Within PBEsol, the (001) surface of ramsdellite MnO2 (space group Pnma) (6.9 Å film) (remark: not the ground state) is found to have a surface energy per unit area of 0.71 J/m2.
Mo4Se7S (space group R3m) was studied in LDA (remark: doubtful: it includes the strain energy of another functional's geometry), where its formation enthalpy equals -0.74 eV per atom.
Within PBE+D4, a neutral Cl vacancy (V_Cl) in Ca2AsCl (space group P3m1, No. 156) (biaxial ε_∥ = +1.5%, (0001) plane in the ordered lattice's basis, cell size 36 atoms, μ_i at pure-element values) (remark: doubtful: it includes the strain energy of another functional's geometry) is found to have a defect formation energy of 4.87 eV.
The (010) facet of NbWMoC3 (niobium tungsten molybdenum carbide) (space group Amm2, No. 38) (film thickness 8.9 Å) was studied in PBEsol, where its electronic density of states near the Fermi level (within about 0.2 eV) equals 0.544 states/eV per atom.
Within PBE+D3, a substitutional Sb impurity at the Ge site (Sb_Ge) in Cs2GeCS (space group P-6m2, No. 187) (1 out of 7) (remark: doubtful: it includes the strain energy of another functional's geometry) is found to have a substitutional energy of -0.22 eV.
Within r2SCAN, the (010) surface of CdHgZn2S4 (space group Cm) (3.9 Å film) (remark: doubtful: it includes the strain energy of another functional's geometry) is found to have a surface energy per unit area of 0.29 J/m2.
The (110) facet of C11b WSi2 (film thickness 11.3 Å) was studied in PBEsol, where its E_vac − E_F equals 4.39 eV. Experiment gives WSi2 (I4/mmm) a work function of 4.7 eV (300 K).
Within HSE03, CdHgSSe (space group R3m, No. 160) is found to have a computed bandgap of 0.56 eV.
MgCdZn4O5Cl (space group P1, No. 1) (well-separated dopants) was studied in LDA (remark: doubtful: it includes the strain energy of another functional's geometry), where its E_int of the pair (< 0 for attraction) equals 0.160 eV.
The (11-20) surface of EuGe2-type CaSi2 (space group P-3m1) (3.9 Å film) was studied in PBE, where its surface energy per unit area equals 0.83 J/m2.
A 2D form of BiMoN3 (bismuth molybdenum nitride) (space group P4mm, No. 99) (1-layer slab) was studied in LDA (remark: doubtful), where its electron affinity equals 8.36 eV.
The (100) facet of LaRhSi3 (lanthanum rhodium silicide) (space group I4mm, No. 107) (film thickness 4.2 Å) was studied in PBEsol, where its mean nearest-neighbour (NN) spacing equals 2.530 Å, its vertical distance between the film's topmost and bottommost nuclei equals 2.350 Å and its minimum nearest-neighbour distance equals 2.367 Å.
Within HSE06, the (110) facet of chalcopyrite CuAlS2 (film thickness 9.4 Å) is found to have an IP of 6.43 eV.
Within PBE, the (010) facet of HfSiO4 (space group Cmmm, No. 65) (film thickness 13.1 Å) is found to have a computed bandgap of 1.71 eV. Experiment gives bulk HfSiO4 (amorphous) a band gap of 6.0 eV.
The (111) surface of Pd (space group Fm-3m) (13.7 Å film) was studied in PBEsol (remark: doubtful: it includes the strain energy of another functional's geometry), where its surface energy per unit area equals 1.68 J/m2. Experimentally, Pd (fcc, Fm-3m) has a mean surface energy of 2.1 J/m².
Zn substituting for Sc in ScGaO3 (space group R3c) (1 in 8) was studied in PBEsol, where its a equals 5.164 Å, its cell length c equals 13.72 Å, its average nearest-neighbor distance at the 6-coordinate dopant site equals 2.097 Å and its relative change in volume per atom equals -0.538 %.
Within MEAM (force field), the (100) facet of Pd5Cu2 intermetallic (space group C2/m, No. 12) (film thickness 16.4 Å) is found to have a surface energy per unit area of 1.34 J/m2.
Within rSCAN, Ba2SrHfTi2O9 (space group P3m1, No. 156) is found to have a computed maximum gap around the Fermi energy of 2.594 eV and a computed gap between the highest occupied and lowest unoccupied levels of 2.594 eV.
Within HSE06, a neutral W vacancy (V_W) (site 3 of 3) in W3MoS8 (tungsten molybdenum sulfide) (space group Pmm2, No. 25) (24-atom host supercell) (remark: doubtful: the moment doesn't fit the electron count, so bands are partly filled on this k-mesh) is found to have a computed gap between the highest occupied and lowest unoccupied levels of 0.000 eV, a net spin magnetization integrated over the cell of 1.499 Bohr magnetons and a highest spin magnetic moment among all atomic sites of 0.186 Bohr magnetons.
Within SevenNet-l3i5 (machine-learned potential), a substitutional Bi impurity at the Se site (Bi_Se) in CdBeSeTe (space group P3m1, No. 156) (1 out of 9) is found to have a substitutional energy of 2.39 eV.
AuCu3Sn4 intermetallic (space group P2/m, No. 10) was studied in PBE, where its a equals 5.211 Å, its cell parameter along the b axis equals 4.256 Å and its cell length c equals 7.382 Å.
Within SevenNet-l3i5 (machine-learned potential), the (100) facet of WGeSi (space group I4mm, No. 107) (film thickness 6.5 Å) is found to have a surface energy per unit area of 2.11 J/m2.
AuCuSn2 intermetallic (space group P-3m1, No. 164) was studied in MACE-MPA-0 (machine-learned potential), where its formation enthalpy equals -0.12 eV per atom.
Within PBE+D3(BJ), a substitutional As impurity at the Ge site (As_Ge) in Si4Ge3C (space group P-43m, No. 215) (1 out of 24) is found to have an electronic density of states near the Fermi level (within about 0.4 eV) of 0.091 states/eV per atom.
Within PBEsol, the (11-20) facet of LiCaAlF6 (lithium calcium aluminum fluoride) (space group P312, No. 149) (film thickness 7.5 Å) is found to have an IP of 8.49 eV.
Within vdW-DF-cx, the (10-10) facet of MgZnSe2 (magnesium zinc selenide) (space group P6_3mc, No. 186) (film thickness 7.1 Å) (remark: doubtful: it includes the strain energy of another functional's geometry) is found to have a surface energy per unit area of 0.65 J/m2.
Within MACE-MPA-0 (machine-learned potential), MnPO4 (space group Cmcm, No. 63) is found to have a volume per atom of 11.6 Å³/atom.
Within PBEsol, ThRhGa (space group P-62m) is found to have an electronic density of states near the Fermi level (within about 0.4 eV) of 0.637 states/eV per atom.
Within r2SCAN, the (010) surface of FeB-type LaSi (space group Pnma) (4.0 Å film) (remark: doubtful: it includes the strain energy of another functional's geometry) is found to have a surface energy per unit area of 0.87 J/m2.
Within PBE, the (11-20) facet of ScAlO3 (scandium aluminum oxide) (space group R3c, No. 161) (film thickness 10.2 Å) is found to have an IP of 6.65 eV.
Within PBEsol, the (101) surface of KFe2As2 (space group I4/mmm) (7.1 Å film) is found to have an electronic density of states near the Fermi level (within about 0.2 eV) of 0.808 states/eV per atom, a spin polarisation near the Fermi level of -54.78 % and a highest spin magnetic moment among all atomic sites of 2.157 Bohr magnetons.
Within PBEsol, a substitutional Sn impurity at the As site (Sn_As) in anti-Ruddlesden–Popper Ca4As2O (space group I4/mmm, No. 139) (with 10% tin) (remark: doubtful: the moment doesn't fit the electron count, so bands are partly filled on this k-mesh) is found to have a computed maximum gap around the Fermi energy of 0.703 eV and a computed gap between the highest occupied and lowest unoccupied levels of 0.000 eV.